a mean-field microkinetic model on optB88-vdW//rev-vdW-DF2 (worse than guessing on published processes) gives thermal ALD of CoSi2 on Si-terminated CoSi2(111) from Co(EtCp)2, then Si2H6 (doses: 10 Pa for 2 s then 100 Pa for 10 s, with 5 s purges) (remark: this model missed its lab check; growth from the precursor alone may be false; the model has no sink for the precursor's carbon, so any that stays limits growth; unlimited, CVD-like growth from an endless supply of gas, with solid C favoured; the precursor alone deposits more if its residues can form a compound) a net Co deposition per ALD cycle at 400 °C of 0.60 atoms/nm² and a net Si deposition per ALD cycle at 400 °C of 1.2 atoms/nm².
r²SCAN+rVV10 gives the reaction Ta(NMe2)5 → C10H29N5Ta* + H* (by C-H scission; Ta(NMe2)5 = pentakis(dimethylamido)tantalum) at a full inhibitor layer of acetylacetone (enol) (bound by Hacac → C5H7O2* + ½ H2; 2.5 per nm²) on clean Ru(0001) surface (surface cell area 1.57 nm²) (remark: not checked against measurements) an apparent barrier (transition state vs. separated reactants) of 0.20 eV, a reaction barrier from the adsorbed state of 1.27 eV and a change in transition-state energy on inhibition, inhibited minus uninhibited, most favourable site on each surface of 2.34 eV.
r²SCAN+rVV10 gives monoclinic (P21/c) Hf0.5Zr0.5O2 with Al on 6.25% of the cation sites, Sc on 6.25% of the cation sites and compensating vacancies on 3.12% of the O sites (stress-free, one quasi-random Hf14Zr14Al2Sc2O62 cell) a lattice parameter β of the monoclinic cell of 98.8 degrees and a volume per cation site of 34.12 Å3.
scalar-relativistic CCSD(T) predicts that an isolated system of one neutral sodium atom and one neutral manganese atom (classical trajectories on the repulsive branch of the lowest potential curve found, at the stated c.m. energy) (remark: not checked against measurements; less sure, as one determinant describes the pair poorly) has a momentum-transfer cross section at 100 eV of 2.82 Å², a momentum-transfer cross section at 300 eV of 1.52 Å², a momentum-transfer cross section at 1000 eV of 0.698 Å² and a momentum-transfer cross section at 3000 eV of 0.319 Å².
ωB97M-V//r²SCAN+rVV10 gives GeH4 adsorbed on a-Si$_{2}$N$_{2}$O with NH$_{2}$, OH and NH surface densities of 1.7, 3.4 and 3.4 nm⁻² (surface cell area 1.18 nm²) (remark: not checked against measurements; one patch of a glass that a learned potential made; the slab has a lower form) an energy change on adsorption of the intact molecule (negative if bound) of -0.33 eV.
r2SCAN meta-GGA predicts that polar orthorhombic (Pca21) Hf0.5Zr0.5O2 with Ge on 3.12% of the cation sites and uncompensated vacancies on 3.12% of the O sites (stress-free, one quasi-random Zr16Hf15GeO62 cell) (remark: not checked against measurements) has a lattice constant a of 5.275 Å, a b lattice parameter of 5.046 Å and a unit-cell parameter c of 5.090 Å.
r2SCAN meta-GGA predicts that an O atom (bonded to 1 In and 3 Zn; 2.96 Å from the defect) at interstitial H (charge -1; as a hydroxyl; nearest metals Ga at 2.4 Å, Zn at 2.5 Å, Zn at 2.5 Å, In at 2.6 Å and Ga at 2.8 Å) in a-In–Ga–Zn–O with cation ratio In:Ga:Zn = 1:2:1 (remark: such values missed their lab check; a learned potential made the glass; metals trap two of the electrons, and in HSE06 such forms are almost never as stable as charge +1) has a ¹⁷O quadrupolar coupling constant C_Q of 1.03 MHz and an electric-field-gradient (EFG) asymmetry η of 0.63.
PBE0-D3(BJ)//ωB97X-D3(BJ) predicts that the gas-phase dissociative ionization e⁻ + tBuF → CH3CFCH3 + CH3⁺ + 2 e⁻ (parent molecule: tert-butyl fluoride) has a thermodynamic threshold (T = 0 K) of 13.62 eV.
PBE0-D3(BJ) on r²SCAN+rVV10 geometries gives the reaction Hf-O + HCl → Hf-Cl + H-O of one molecule with one Hf-O bond in HfO$_{2}$ glass (one representative bond, d(Hf–O) = 2.1 Å, forming ∠Hf–O–Hf = 110° and 118°, attacked Hf bound to 7 O, leaving O to 3 Hf) (remark: a learned potential made the glass) a theoretical E$_{LUMO}$ − E$_{HOMO}$ at Γ for the starting cell without the molecule of 6.44 eV.
HSE06 hybrid DFT gives F incorporated on the O sublattice (F$_{O}$) in corundum (Al$_{2}$O$_{3}$) (lowest-energy configuration for each charge state) (remark: not checked against measurements) a relaxation volume in charge state +1 with the Fermi level at the valence band maximum of 1.7 Å3, a relaxation volume in charge state +1 with the Fermi level at the conduction band minimum of 9.9 Å3, a dE_f/dε_∥ ((001) biaxial strain, tension positive, charge state +1, E$_{F}$ = E$_{VBM}$) of 43 meV/%, a rate of change of the formation energy with uniaxial-stress tensile strain along [100], q = +1, Fermi energy at the valence band edge, lowest value over orientations of -7 meV/% and a max. dE_f/dε over orientations (uniaxial stress ∥ [100], tensile ε > 0, q = +1, E$_{F}$ = E$_{VBM}$) of 26 meV/%.
r²SCAN+rVV10 gives a surface Ir atom (bonded to 9 Ir, and to I and Hf of the adsorbate; 1.2 Å below the adsorbate-free surface's top heavy atom) beside intact adsorbed HfI4 on Ir(111)-(2×2) with 0.25 ML of O in fcc sites (adsorbed at an areal density of 0.98/nm²) (remark: partly dissociated, with a bond stretched by over 18%; at best metastable, as a reacted form is lower; a bond of the surface opens) a min. Ir-Ir bond distance of 2.68 Å, a longest Ir–Ir bond length of 2.75 Å, a r(Ir_surf–I_ads) of 2.73 Å and a r(Ir_surf–Hf_ads) of 2.97 Å.
ωB97M(2)//PBE0-D3(BJ) gives the gas-phase reaction BF3 + H2O → BF2(OH) + HF (remark: not checked against measurements; the barrier from the reactants' complex may be much higher) a H$_{TS}$ − ΣH(separated reactants) at 298 K, one step of 67.4 kJ mol⁻¹.